Computed values

Formula & Space group & Theory & Remark & Result \\
\hline
AlTmO$_{3}$ perovskite & - & DFT-HSE06 & 4f levels left out & theoretical least direct gap 7.92 eV \\
Ta$_{3}$HfIn$_{3}$Ba$_{5}$O$_{18}$ & C2/m, no. 12 & DFT-r2SCAN & - & shear modulus 89 GPa; Young's modulus 225 GPa \\